{"compound": "rhombohedral B₂Ga₂Al₃P₇", "space_group": "R3m, #160", "method": "DFT-r2SCAN", "electron band mass [m0]": 0.23}
{"compound": "PoTe3Se8", "space_group": "C2", "method": "DFT-r2SCAN", "electron band mass [m0]": 0.14}